DFT results

hydroxylated monoclinic HfO₂(1̄11) with terminal and bridging OH densities of 2.3 and 2.3 nm⁻² respectively, band of the bend of OH bonded to two Hf (the lower in wavenumber of 2 such; 2 modes per cell) at the reacting site before the step O-H* + SiH3(NSi2H6) → O-SiH3* + disilazane, 1.3 nm² surface cell; r²SCAN+rVV10 (remark: such values missed their lab check in r2SCAN+rVV10); harmonic wavenumber of the band's lowest mode 923 cm-1; harmonic wavenumber of the band's highest mode 943 cm-1
bare (111)-oriented Ir, band of the umbrella of CH3 bonded to Si (3 modes per cell) at the reacting site after the step SiHMe3 → SiMe3* + H*, 1.0 nm² surface cell; r²SCAN+rVV10 (remark: such values missed their lab check in r2SCAN+rVV10; the product may have lower forms); harmonic wavenumber of the band's lowest mode 1244 cm-1; harmonic wavenumber of the band's highest mode 1257 cm-1
SiO₂(101) (α-cristobalite, 4.9 single silanols/nm²), band of the Si-O stretch of OH bonded to Si (2 modes per cell) at the reacting site before the step O-Ru(EtCp)* + N2H4 → O-Ru(NHNH2)* + EtCpH (earlier: Ru(EtCp)(dmpd) binds at O-H and loses dmpd as Hdmpd; dmpd = 2,4-dimethylpentadienyl), 1.6 nm² surface cell; r²SCAN+rVV10 (remark: such values missed their lab check in r2SCAN+rVV10); harmonic wavenumber of the band's lowest mode 909 cm-1; harmonic wavenumber of the band's highest mode 927 cm-1
OH-terminated amorphous InGaZnO₄ (6.9 OH nm⁻²), band of the rock of SiH3 bonded to O (mixed with the skeletal bend at SiH3 bonded to O; 2 modes per cell) at the reacting site before the step O-SiH3* + H2O → O-SiH2(OH)* + H2 (earlier: SiH3(NiPr2) binds at O-H and loses NiPr2 as HNiPr2), 1.2 nm² surface cell; r²SCAN+rVV10 (remark: such values missed their lab check in r2SCAN+rVV10; one small patch, and a learned potential made the glass); harmonic wavenumber of the band's lowest mode 720 cm-1; harmonic wavenumber of the band's highest mode 741 cm-1; harmonic wavenumber (as seen by a field normal to the surface) 735 cm-1; harmonic wavenumber (as seen by a field parallel to the surface) 728 cm-1
bare Ag(111), band of the rock of CH3 bonded to Si (the highest in wavenumber of 3 such; 3 modes per cell) at the reacting site after the step SiMe3(NMe2) → SiMe3* + NMe2*, 1.2 nm² cell; r²SCAN+rVV10 (remark: such values missed their lab check in r2SCAN+rVV10; the product may have lower forms); harmonic wavenumber of the band's lowest mode 829 cm-1; harmonic wavenumber of the band's highest mode 851 cm-1
Si(100)-(2×1), with one H on each dimer atom, band of the rock of CH3 bonded to C (mixed with the C-C stretch of CH3 bonded to C; rock of CH3 bonded to N; the lower in wavenumber of 2 such; 3 modes per cell) at the reacting site after the step Si-H* + Hf(NEtMe)4 → Si-Hf(NEtMe)3* + HNEtMe, 1.2 nm² cell; r²SCAN+rVV10 (remark: the product may have lower forms); harmonic wavenumber of the band's lowest mode 1071 cm-1; harmonic wavenumber of the band's highest mode 1097 cm-1
bare (0001)-oriented Ru, band of the skeletal bend at C bonded to O and W (mixed with the skeletal bend at W bonded to four C and four Ru; the higher in wavenumber of 2 such; 2 modes per cell) at the reacting site after the step W(CO)5* → W(CO)4* + CO* (earlier: W(CO)6 dissociates at its bond to CO), 1.0 nm² surface cell; r²SCAN+rVV10 (remark: such values missed their lab check in r2SCAN+rVV10; the product may have lower forms); harmonic wavenumber of the band's lowest mode 502 cm-1; harmonic wavenumber of the band's highest mode 518 cm-1